{"formula": "MnScGe(001) surface", "sg": "#129", "case": "t_film = 13.4 Å", "xc": "PBEsol", "work function [eV]": 3.23}
{"formula": "C16N8H48BrCl3", "sg": "#1", "xc": "r2SCAN", "volume [Å³/atom]": 8.7}
{"formula": "Co2RhNb8Sb4", "sg": "#121", "case": "neutral Va_Sb, cell size N_atoms = 30", "xc": "HSE06", "density of states within about 0.4 eV of the Fermi level [states/eV per atom]": 0.557}
{"formula": "CuSrBaGe(11-20) surface", "sg": "#160", "case": "t_film = 6.5 Å", "xc": "HSE06", "density of states within about 0.2 eV of the Fermi level [states/eV per atom]": 0.456}
{"formula": "Zn3HgSe4(11-20) surface", "sg": "#156", "case": "t_film = 8.1 Å", "xc": "HSE06", "electron affinity [eV]": 3.85}
{"formula": "wurtzite ZnS", "sg": "P63mc", "case": "Pt substituting for Zn, 1 in 18", "xc": "r2SCAN+rVV10", "remark": "doubtful: it includes the strain energy of another functional's geometry", "substitution energy [eV]": 3.32}
{"formula": "Mg2Pd4Sn3", "case": "(001) film, about 9 Å thick ({0001} on the underlying hexagonal axes), with Si for the outermost Sn", "xc": "HSE06", "remark": "doubtful", "work function [eV]": 5.02}
{"formula": "Ga8Te5S3", "sg": "#6", "xc": "r2SCAN+D3(BJ)", "hole mass (harmonic mean over directions) [m_e]": 0.334}
{"formula": "rhombohedral Bi2Se3", "case": "Sc_Bi, 1 out of 14", "xc": "LDA", "remark": "doubtful: it includes the strain energy of another functional's geometry", "substitution energy [eV]": -3.12}
{"formula": "PtSn3S3Se5", "sg": "#156", "case": "Bi_Pt, 1 out of 4", "xc": "PBEsol", "theoretical gap between filled and empty levels [eV]": 0.000}
{"formula": "RuNb2(10-10) surface", "sg": "#164", "case": "t_film = 7.8 Å", "xc": "HSE06", "work function [eV]": 3.93}
{"formula": "Na5HCl4", "sg": "R-3m", "case": "(11-20) surface, 7.8 Å film", "xc": "PBEsol", "theoretical smallest direct gap [eV]": 3.143}
{"formula": "ScPt2Zn3", "sg": "P6/mmm", "case": "neutral Zn-on-Pt antisite, 36-atom cell, from the pure elements", "xc": "PBEsol", "defect formation energy [eV]": 0.84}
{"formula": "Sc4GeS3(100) surface", "sg": "#139", "case": "t_film = 13.1 Å", "xc": "HSE06", "work function [eV]": 3.04}
{"formula": "Sc4S", "sg": "#166", "case": "Se_S, 1 out of 7", "xc": "r2SCAN", "lattice constant a [Å]": 3.444, "lattice constant c [Å]": 33.61, "mean distance from the doped site to its 6 nearest neighbours [Å]": 2.630, "change in volume per atom [%]": 0.778}
{"formula": "TiPbO3(010) surface", "sg": "#12", "case": "t_film = 7.6 Å", "xc": "r2SCAN", "surface energy [J/m2]": 0.55}
{"formula": "Mn3Cr3Te8", "sg": "#166", "xc": "r2SCAN", "lattice constant a [Å]": 8.181, "lattice constant c [Å]": 20.03}
{"formula": "ZrHfBe4", "sg": "#12", "xc": "r2SCAN", "density [g/cm³]": 6.340, "mean distance to the nearest neighbour [Å]": 2.359, "mean distance from Hf to its 12 nearest neighbours [Å]": 2.709, "mean distance from Zr to its 12 nearest neighbours [Å]": 2.723}
{"formula": "PdRh2Ru(10-10) surface", "sg": "#166", "case": "t_film = 7.7 Å", "xc": "r2SCAN", "surface energy [J/m2]": 2.50}
{"formula": "ZnCd4Se5", "sg": "#160", "xc": "HSE06", "lattice constant a [Å]": 4.278, "lattice constant c [Å]": 52.63, "density [g/cm³]": 5.435, "mean distance to the nearest neighbour [Å]": 2.600, "shortest distance between two atoms [Å]": 2.465}
{"formula": "YNbSi", "sg": "I4/mmm", "case": "(100) surface, 7.9 Å film", "xc": "r2SCAN+SOC", "remark": "doubtful: it includes the strain energy of another functional's geometry", "surface energy [J/m2]": 1.87}
{"formula": "MgCa2O3(001) surface", "sg": "#71", "case": "t_film = 9.8 Å", "xc": "HSEsol", "electron affinity [eV]": 0.94}
{"formula": "Cd5S4Se", "sg": "#166", "xc": "r2SCAN", "energy of formation [eV/atom]": -0.72}
{"formula": "CdMgS2(010) surface", "sg": "#26", "case": "t_film = 14.1 Å", "xc": "HISS+SOC", "theoretical band gap [eV]": 3.78}
{"formula": "Al4NiLa2Ge2(101) surface", "sg": "#139", "case": "t_film = 8.3 Å", "xc": "HSE06", "density of states within about 0.2 eV of the Fermi level [states/eV per atom]": 0.366}
{"formula": "In3Pt2La3(10-10) surface", "sg": "#189", "case": "t_film = 20.2 Å", "xc": "PBEsol", "remark": "doubtful", "density of states within about 0.2 eV of the Fermi level [states/eV per atom]": 0.715}
{"formula": "NbTi2B4", "sg": "#71", "case": "neutral Va_Nb, cell size N_atoms = 35", "xc": "r2SCAN", "mean outward shift of the defect site's first shell of neighbours [Å]": -0.022, "largest shift of a host atom [Å]": 0.048}
{"formula": "cubic Y2O3", "sg": "#206", "case": "Sn_Y (site 1 of 2), 1 out of 16", "xc": "r2SCAN+D3(BJ)", "substitution energy [eV]": 6.97}
{"formula": "Al2Cu3Pt2", "sg": "#160", "case": "neutral Va_Al (next to 6 Al and 6 Cu), cell size N_atoms = 28", "xc": "r2SCAN", "mean outward shift of the defect site's first shell of neighbours [Å]": 0.002, "largest shift of a host atom [Å]": 0.045}
{"formula": "Rh5Ba2Ge4", "sg": "#69", "case": "neutral Rh_Ge, supercell size: 33 atoms, reference: pure elements", "xc": "r2SCAN", "defect formation energy [eV]": 1.89}
{"formula": "TeSe2", "case": "ultrathin sheet", "xc": "HISS", "electron affinity [eV]": 5.13}
{"formula": "Ni7Li5", "sg": "Pmm2", "xc": "HSE06", "theoretical band gap [eV]": 0.00}